- Ta₄N₅ (#87), H bound to the Ta vacancy, H next to 1 N: RPBE on rescaled r2SCAN geometries (remark: not checked against measurements) binding energy of interstitial H to the vacancy (positive if they attract, without zero-point energy) 1.08 eV, binding energy of interstitial H to the vacancy (positive if they attract, with zero-point energy from r2SCAN) 1.09 eV